Simulation summary

Formula; Symmetry; System; Functional; Volume [Å³/atom]
cubic Y3PbC; Pm-3m; +1.6% equibiaxial strain in (110); PET-MAD-S 1.6 (machine-learned potential); 24
monoclinic Ti2ZrMoC4; C2/m; -; r2SCAN+D3(BJ); 11
monoclinic Ta2V2CrRh; P2/m; -; r2SCAN; 15
Fe5CoNi; Cm; -; GAM; 12
monoclinic Ti3Co2NiSi3; Cm; -0.75% equibiaxial strain in (001); PBEsol; 14
trigonal calcium astatide; P-3m1; +3% equibiaxial strain in (0001); PET-MAD-S 1.6+D3(BJ) (machine-learned potential); 44
trigonal Li9Mg2CdO3; P-3m1; -; MACE-MPA-0 (machine-learned potential); 14
tetragonal Sr5Ag; P4/mmm; -2% equibiaxial strain in (100); HSE06; 46